Calculated properties

Formula  Symmetry  Method  Total magnetic moment per atom [μB/atom]
Ti5Rh6In  P-3m1  r2SCAN+rVV10  0.0
NaMoO3 (sodium molybdenum oxide)  P21/c  r2SCAN+U  0.0
MgGa(HAsO4)(AsO4)·2H2O  P21  r2SCAN+rVV10  0.0
IrPt5 intermetallic  C2/m  r2SCAN  0.0